Calculated properties

At the LDA level, a Ta_Ti center in Pb2NbTiO6 (P4/mmm) (site fraction 1/4) shows a lattice constant a of 3.965 Å, a lattice constant c of 7.915 Å, a mean distance from the doped site to its 6 nearest neighbours of 1.976 Å and a change in volume per atom of 1.127 %.